DFT results

Formula & System & Functional & Remark & Mean bond length of F bound to 2 cations (at the polarization's negative face) [Å] & Mean Bader charge of F bound to 2 cations (at the polarization's negative face) [e] & Mean bond length of O bound to 2 cations (at the polarization's negative face) [Å] & Mean Bader charge of O bound to 2 cations (at the polarization's negative face) [e] & Mean bond length of O bound to 3 cations (at the polarization's negative face) [Å] & Mean Bader charge of O bound to 3 cations (at the polarization's negative face) [e] \\
\hline
substrate-free Hf$_{0.5}$Zr$_{0.5}$O$_2$ film with a thickness of 10 cation layers, cut parallel to the (111) plane of the polar Pca21 crystal & polar axis c, Hf and Zr in alternate planes, with 1 × (F⁻ added on the positive face and O replaced by F on the negative face) per 45 Å² cell & r2SCAN+rVV10 & not checked against measurements & 2.17 & -0.78 & 1.99 & -1.26 & 2.15 & -1.33 \\